Relaxed structures from a DFT study of these cases:
- interstitial O in OsSi (Pm-3m)
- O on Si's site in OsSi (Pm-3m)
- off-center O on Os's site in OsSi (Pm-3m)
- interstitial O next to a vacancy of Si in OsSi (Pm-3m)

They can include metastable forms and reference structures, such as a clean host or a free molecule. Learned potentials proposed many of the starting structures, and made any amorphous part.

A periodic cell (OOs108Si107), relaxed in r2SCAN:
216
Lattice="8.8081 8.8081 8.8081 -8.8081 8.8081 -8.8081 -8.8081 8.8081 8.8081" pbc="T T T"
Os -7.31 7.312 -7.312
Si -8.759 8.808 -5.929
Os -4.408 7.342 -4.406
Os -10.279 10.283 -4.367
Os -7.349 10.273 -4.388
Os -4.408 10.274 -4.406
Si -5.873 5.877 -2.939
Si -2.937 5.877 -2.938
Si -5.875 8.808 -2.936
Si -2.938 8.808 -2.937
Si -11.746 11.746 -2.931
Si -8.808 11.744 -2.93
Si -5.873 11.739 -2.939
Si -2.937 11.74 -2.938
Os -7.341 7.339 -1.463
Os -4.406 7.34 -1.468
Os -1.47 7.351 -1.468
Os -7.341 10.277 -1.463
Os -4.406 10.276 -1.468
Os -1.47 10.265 -1.468
Os -13.216 13.214 -1.466
Os -10.278 13.215 -1.465
Os -7.343 13.213 -1.467
Os -4.407 13.214 -1.471
Si -2.916 2.962 0
Si -5.872 5.876 0
Si -2.925 5.874 0
Si -0.01 5.869 0
Si -8.808 8.808 0
Si -5.875 8.808 0
Si -2.941 8.808 0
Si 0 8.808 0
Si -11.746 11.745 0
Si -8.813 11.741 0
Si -5.872 11.74 0
Si -2.925 11.742 0
Si -0.01 11.747 0
Si -14.684 14.692 0
Si -11.744 14.684 0
Si -8.806 14.678 0
Si -5.865 14.671 0
Si -2.916 14.654 0
Os 1.498 1.496 1.496
Os -1.471 4.441 1.475
Os 1.459 4.42 1.465
Os -7.341 7.339 1.463
Os -4.406 7.34 1.468
Os 1.467 7.346 1.469
Os -1.47 7.351 1.468
Os -7.341 10.277 1.463
Os -4.406 10.276 1.468
Os -1.47 10.265 1.468
Os 1.467 10.271 1.469
Os -13.216 13.214 1.466
Os -10.278 13.215 1.465
Os -7.343 13.213 1.467
Os -4.407 13.214 1.471
Os -1.471 13.175 1.475
Os 1.459 13.196 1.465
Os -10.257 16.15 1.467
Os -7.324 16.146 1.47
Os -4.384 16.133 1.484
Os -13.191 16.154 1.462
Os -1.43 1.578 1.578
Os -1.43 16.038 1.578
Si -2.915 2.95 2.95
Si -5.873 5.877 2.939
Si -2.937 5.877 2.938
Si 0 5.878 2.936
Si -5.875 8.808 2.936
Si -2.938 8.808 2.937
Si -0.005 8.808 2.933
Si -11.746 11.746 2.931
Si -8.808 11.744 2.93
Si -5.873 11.739 2.939
Si -2.937 11.74 2.938
Si 0 11.738 2.936
Si -14.7 14.704 2.912
Si -11.752 14.688 2.929
Si -8.809 14.68 2.936
Si -2.915 14.667 2.95
Si -14.684 17.616 2.924
Si -11.744 17.616 2.933
Si -8.806 17.616 2.938
Si -5.865 17.616 2.945
Si 0 2.95 2.95
Si -5.882 14.662 2.954
Si 0 14.666 2.95
Si -2.916 17.616 2.962
Os -4.402 4.409 4.409
Os -1.464 4.413 4.413
Os 1.471 4.403 4.403
Os -4.408 7.342 4.406
Os -1.47 7.343 4.407
Os 1.465 7.341 4.404
Os 4.401 7.338 4.406
Os -10.279 10.283 4.367
Os -7.349 10.273 4.388
Os -4.408 10.274 4.406
Os -1.47 10.273 4.407
Os 1.465 10.276 4.404
Os 4.401 10.279 4.406
Os -13.21 13.217 4.399
Os -10.272 13.221 4.396
Os -7.337 13.211 4.406
Os -4.402 13.207 4.409
Os -1.464 13.204 4.413
Os 1.471 13.214 4.403
Os -7.343 16.149 4.404
Os -4.407 16.146 4.403
Os -1.471 16.141 4.441
Os -10.278 16.151 4.401
Os 1.459 16.151 4.42
Os -10.278 19.081 4.401
Os -7.343 19.084 4.404
Os -4.407 19.087 4.403
Si -5.892 5.896 5.896
Si -2.944 5.88 5.88
Si -0.001 5.872 5.872
Si 2.926 5.854 5.854
Si -8.759 8.808 5.929
Si -5.876 8.808 5.884
Si -2.936 8.808 5.875
Si 0.002 8.808 5.87
Si 2.943 8.808 5.863
Si -5.892 11.72 5.896
Si -2.944 11.737 5.88
Si -0.001 11.744 5.872
Si -11.723 11.758 5.859
Si -8.808 11.758 5.858
Si 2.926 11.762 5.854
Si -8.808 14.687 5.872
Si -5.873 14.677 5.877
Si -2.937 14.678 5.877
Si 0 14.68 5.878
Si -8.813 17.616 5.875
Si -5.872 17.616 5.876
Si -2.925 17.616 5.874
Si -0.01 17.616 5.869
Si -8.808 20.546 5.872
Si -5.873 20.555 5.877
Os -10.238 10.386 7.23
Os -7.31 7.312 7.312
Os -4.382 7.346 7.346
Os -1.449 7.341 7.341
Os 1.485 7.338 7.338
Os 4.425 7.325 7.325
Os -7.31 10.304 7.312
Os -4.382 10.271 7.346
Os -1.449 10.275 7.341
Os 1.485 10.278 7.338
Os 4.425 10.292 7.325
Os -10.279 13.249 7.333
Os -7.349 13.228 7.343
Os -4.408 13.21 7.342
Os -1.47 13.209 7.343
Os 1.465 13.212 7.341
Os 4.401 13.211 7.338
Os -4.406 16.148 7.34
Os -7.341 16.154 7.339
Os -7.341 19.079 7.339
Os -4.406 19.085 7.34
Os -10.279 21.983 7.333
Os -7.349 22.004 7.343
Os -1.47 16.148 7.351
Os -1.47 19.084 7.351
Si -5.972 8.808 8.808
Si -2.941 8.808 8.808
Si -0.002 8.808 8.808
Si 2.879 8.808 8.808
Si 5.52 8.808 8.808
O 7.185 8.808 8.808
Si -8.759 11.687 8.808
Si -5.876 11.732 8.808
Si -2.936 11.741 8.808
Si 0.002 11.746 8.808
Si 2.943 11.753 8.808
Si -5.875 14.68 8.808
Si -2.938 14.679 8.808
Si -0.005 14.684 8.808
Si -5.875 17.616 8.808
Si -2.941 17.616 8.808
Si -5.875 20.552 8.808
Si -8.759 23.546 8.808
Os -4.382 10.271 10.271
Os -1.449 10.275 10.275
Os 1.485 10.278 10.278
Os 4.425 10.292 10.292
Os -4.408 13.21 10.274
Os -1.47 13.209 10.273
Os 1.465 13.212 10.276
Os 4.401 13.211 10.279
Os -4.406 16.148 10.276
Os -1.47 16.148 10.265
Os -4.406 19.085 10.276
Os -1.47 19.084 10.265
Si -5.892 11.72 11.72
Si -2.944 11.737 11.737
Si -0.001 11.744 11.744
Si -5.873 14.677 11.739
Si -2.937 14.678 11.74
Si 0 14.68 11.738
Si -5.872 17.616 11.74
Si -2.925 17.616 11.742
Si -0.01 17.616 11.747
Si -5.873 20.555 11.739
Si 2.926 11.762 11.762
Os -4.402 13.207 13.207
Os -1.464 13.204 13.204
Os 1.471 13.214 13.214
Os -1.471 16.141 13.175
Os 1.459 16.151 13.196
Si -2.915 14.667 14.667
Si 0 14.666 14.666
Si -2.916 17.616 14.654
Os -1.43 16.038 16.038
